DFT results

At the PBEsol+D3 level, CSiO4 (I41md) (uniaxially strained by -2.4% along [110]) shows a hole mass (harmonic mean over directions) of 1.775 m_e.
At the DFT-PBEsol level, FePdAs2Se2 (P21) (under 7.5 GPa) (remark: doubtful) shows a hole mass (harmonic mean over directions) of 0.808 m_e.
According to r2SCAN+D3(BJ), ZnSnO2 (P4mm) (remark: doubtful) has a hole mass (harmonic mean over directions) of 1.079 m_e.
According to DFT (LDA), BaTiO2S (Pmm2) (remark: doubtful) has a hole mass (harmonic mean over directions) of 0.399 m_e.
At the PBE+U level, MgNiF4 (Cmmm) shows a hole mass (harmonic mean over directions) of 4.787 m_e, a shear modulus (Hill average) of 39.59 GPa, a Young's modulus (Hill average) of 104.6 GPa, a largest spin moment on one atom of 1.816 μB, a Poisson's ratio (Hill average) of 0.321 and a longitudinal speed of sound in a polycrystal of 6.313 km/s.
At the GFN1-xTB (tight binding) level, WMo3S8 (P-6m2) (+1.5% uniaxial strain along [11-20]) (remark: doubtful: it relaxed to a cell whose proportions differ from the given one's by over 8%) shows a hole mass (harmonic mean over directions) of 0.845 m_e, an energy relative to the unstrained cell of 1.780 meV/atom and a uniaxial stress, positive in tension of 2.142 GPa.
According to RPBE, zinc-blende cadmium sulfide (F-43m) has a hole mass (harmonic mean over directions) of 0.327 m_e. Experimentally, CdS (P63mc) has a hole mass of 0.8 m_e (density-of-states).
According to DFT-PBEsol, PtSn2S6 (P-3m1) has a hole mass (harmonic mean over directions) of 1.576 m_e.
According to DFT-PBEsol, Cu4ClI3 (Cm) (at 1 GPa) has a hole mass (harmonic mean over directions) of 0.468 m_e.
At the DFT (LDA) level, baddeleyite titanium dioxide (under 16 GPa) shows a hole mass (harmonic mean over directions) of 1.012 m_e. Experiment gives TiO2 (anatase, I41/amd) at ambient pressure a hole mass of 0.8 m_e (298 K).
At the DFT-PBEsol level, InGaAlN3 (Cmc21) (under 2.5 GPa) (remark: doubtful) shows a hole mass (harmonic mean over directions) of 0.537 m_e.
At the GFN1-xTB (tight binding) level, ZrSi4C5 (P3m1) shows a hole mass (harmonic mean over directions) of 1.211 m_e.
According to DFT (LDA), ScInN2 (C2/m) (+1% biaxial strain in the (001) plane) has a hole mass (harmonic mean over directions) of 0.561 m_e, an energy relative to the unstrained cell of 2.753 meV/atom and a mean in-plane stress, positive in tension of 3.693 GPa.
At the r2SCAN+D3(BJ) level, ordered AlSe0.5S0.5 (P-6m2) shows a hole mass (harmonic mean over directions) of 0.540 m_e.
At the GLLB-SC level, PbSnO3 (P4mm) shows a hole mass (harmonic mean over directions) of 1.120 m_e.
At the DFT-PBEsol level, GeCdZn2O4 (Pm) (remark: doubtful) shows a hole mass (harmonic mean over directions) of 1.444 m_e.